Calculated properties

α-cristobalite SiO₂(101) surface with 4.9 single silanol groups per nm², surface O atom (bonded to H and Si, and to Nb of the adsorbate; donating an H bond to O; 0.2 Å below the adsorbate-free surface's top heavy atom) beside intact adsorbed NbCl5, surface coverage 0.61 nm⁻² by r2SCAN+rVV10 -> O–H bond length 0.99 Å, O–Si bond length 1.68 Å, length of the O-Nb bond to the adsorbed species 2.31 Å, H-to-acceptor separation in the H bond donated to oxygen 1.98 Å
amorphous Al2O3 with 7.2 OH per nm², surface O atom (bonded to H and 2 Al; donating an H bond to O; 2.6 Å below the adsorbate-free surface's top heavy atom) beside intact adsorbed HfI4, coverage 0.90 per nm² by r2SCAN+rVV10 (remark: one small patch, and a learned potential made the glass; the surface is metastable, as it has a lower form; a bond of the surface opens) -> O–H bond length 0.99 Å, shortest O–Al bond length 1.77 Å, longest O–Al bond length 1.79 Å, H-to-acceptor separation in the H bond donated to oxygen 1.77 Å